Calculated properties

AlN, Zr substitutional on Al (Zr_Al), charge -1, spin 1, about C3v symmetry, nucleus: Al with 4 N at 1.85 to 1.92 Å, 3.35 Å from the atom with the most spin, mean of 3 alike by HSE06 => aluminum-27 nuclear quadrupole coupling eQV_zz/h -4.81 MHz, asymmetry parameter η 0.61, site spin magnetisation (Voronoi-cell integration) 0.013 electrons, spin-up minus spin-down s occupation in the atom's PAW sphere 0.001 electrons, atomic p spin population ρp (PAW sphere) 0.003 electrons, d-orbital spin population in the atom's PAW sphere 0.002 electrons